[DD-RSH-CAM] paraguanajuatite (dibismuth triselenide), titanium replacing bismuth: shortest Ti–Se separation, defect charge +1 = 2.54 angstrom, displacement of Ti from the lattice site in charge state +1 = 0.23 angstrom, shortest Ti–Se separation, defect charge 0 = 2.62 angstrom, displacement of Ti from the lattice site in charge state 0 = 0.24 angstrom